DFT results

crystal & space group & case & functional & acceptor level (0/-1) above E$_v$ [eV] & acceptor level (0/-1) below E$_c$ [eV] \\
\hline
ordered W$_{0.5}$Mo$_{0.5}$S$_2$ & P$\bar{6}$m2 & antisite sulfur on the tungsten sublattice & DD-RSH-CAM & 1.01 & 0.41 \\
rhombohedral Bi2Se3 & R-3m & Mg on Bi's site & r²SCAN+rVV10 with HSE06 band edges & 0.00 & 0.82 \\